DFT results

beta-Si3N4 (P63/m), interstitial N, charge +2, spin 1/2, about Cs symmetry, nucleus: N with 3 Si at 1.67 to 1.73 Å, 3.67 Å from the atom with the most spin by DD-PBE0 on HSE06 geometries -> ¹⁴N isotropic hyperfine coupling constant 3.90 MHz, b(¹⁴N) in A∥ = a + 2b 1.34 MHz, ¹⁴N nuclear quadrupole coupling constant -2.15 MHz, spin-up minus spin-down electron count in the atom's Voronoi cell 0.022 electrons